germanium dioxide (Cc), biaxially strained by -0.75% in the (001) plane by DFT (PBE) -> longest Ge bond length in the first coordination shell 1.774 angstrom, εzz (z normal to the (001) plane) 0.360 %
SnGe₃Te₄ (Cm), biaxially strained by +1.2% in the (001) plane by DFT (PBEsol) -> longest Ge bond length in the first coordination shell 3.204 angstrom, εzz (z normal to the (001) plane) -0.981 %
Ge₆STe₅ (P1), biaxially strained by +1% in the (001) plane by DFT (PBEsol) -> longest Ge bond length in the first coordination shell 3.226 angstrom
W₃GeSi₅ (Cm), biaxially strained by -1% in the (010) plane by DFT (PBEsol) -> longest Ge bond length in the first coordination shell 2.643 angstrom, εzz (z normal to the (010) plane) 0.364 %